Calculated properties

DFT-HSE06 predicts that C$_{14}$H$_{14}$N$_{12}$O$_6$Zn (No. 2) has a calculated least direct gap of 4.16 eV and a calculated band gap with spin-orbit coupling of 4.14 eV.
DFT-r2SCAN gives CaMg$_2$MnS$_4$ (No. 139) a hole mass (in the ab plane) of 3.5 m_e and a hole mass (along c) of 0.62 m_e.
DFT-r2SCAN gives TaVRh$_2$ (No. 123) a shear modulus of 103 GPa, a Young's modulus of 270 GPa, a Poisson ratio of 0.31, a density of 12.3 g/cm³, a hydrostatic bulk modulus of 232 GPa and a universal anisotropy index of 0.86.
r2SCAN+rVV10 gives AlAsBr$_6$ (No. 12) an electron mass (at 20° from [101]) of 0.95 m_e, an electron mass (along b) of 2.2 m_e and an electron mass (at 22° from [10−1]) of 6.1 m_e.